Computed values

Formula  Space group  Case  Theory  Result
CaLaCu4Ge4  C2/m  -  PET-OMAD-S (machine-learned potential)  atomic volume 17 Å³/atom
RbCsI2  -  slab model of the (11-20) surface, about 11 Å thick ({110} on the underlying cubic axes), with Na for the outermost Rb  revPBE+D3(BJ)  EA 1.7 eV